Within SCAN, Ba2TiMnSe6 (P-3m1) (remark: not the ground state) is found to have a density of states within about 0.2 eV of the Fermi level of 0.215 states/eV per atom, a spin polarisation near the Fermi level of 43.18 % and a largest spin moment on one atom of 3.264 μB.
MoAlO4 (Cmmm) was studied in PET-OMat-S (machine-learned potential) (remark: doubtful: it relaxed to a cell whose proportions differ from the given one's by over 8%), where its volume equals 10 Å³/atom.
Hf3S5Te (P31m) was studied in r2SCAN+rVV10, where its theoretical band gap equals 1.1 eV.
ordered Ba0.5Ca0.5Mg2SbBi (Cm) was studied in PET-OMAD-S (machine-learned potential), where its energy of formation equals -0.7 eV/atom.